Calculated properties

PET-OMat-S (machine-learned potential) run on Al5InP2As4 (No. 25), (010) biaxial strain, ε = +2.4% finished: volume = 24.3 Å³/atom
LDA run on L11 NiCu (R-3m) finished: volume = 10.4 Å³/atom
PET-MAD-S 1.6 (machine-learned potential) run on Pb8SSe3Te4 (No. 12) finished: volume = 32.0 Å³/atom
PBE run on GaIn4Sb5 (No. 160), under 1.5 GPa pressure finished: volume = 34.0 Å³/atom
PBEsol run on indium suboxide (No. 224) finished: volume = 22.0 Å³/atom
PBEsol run on Hf8C5 (R-3m), +1% biaxial strain in the (0001) plane finished: volume = 15.2 Å³/atom
SevenNet-l3i5 (machine-learned potential) run on AuLi2AsO4 (P-42m) finished: volume = 13.1 Å³/atom
PET-MAD-S 1.6 (machine-learned potential) run on Rb5PI2 (No. 123) (remark: doubtful: it relaxed to a cell whose proportions differ from the given one's by over 8%) finished: volume = 57.7 Å³/atom